Computed values

According to MACE-MPA-0 (machine-learned potential), ordered Lu2Zr1.5Ti0.5O7 (R-3m, rhombohedral) (remark: doubtful: the cell and its end members may not have kept one structure) has a ΔH_mix relative to Lu2Ti2O7 (Fd-3m) and Lu2Zr2O7 (Fd-3m) of -0.042 meV atom⁻¹.

According to OFR2, Lu2O7TiZr (Imma, orthorhombic) (remark: doubtful: it includes the strain energy of another functional's geometry) has a ΔH_mix relative to Lu2Ti2O7 (Fd-3m) and Lu2Zr2O7 (Fd-3m) of 1.969 meV atom⁻¹.